formula & space group & method & formation energy from the elements [eV per atom] \\
\hline
CaSr$_5$ & #123 & r2SCAN-L & 0.02 \\